Simulation summary

Q: What does GAM give for the (110) surface of Fe3Co2Ni3 (P4mm) (5.2 Å film) (remark: doubtful: it includes the strain energy of another functional's geometry)?
A: The surface energy σ is 2.29 J/m².

Q: What does HSE give for a PdNi₂B(001) slab (Cmcm) (13.3 Å film) (remark: doubtful: it includes the strain energy of another functional's geometry)?
A: The surface energy σ is 1.92 J/m².